{"formula": "SrZrBi₂", "sg": "R-3m", "case": "(11-20) facet, 6.5 Å film", "xc": "optB88-vdW", "work function [eV]": 3.80}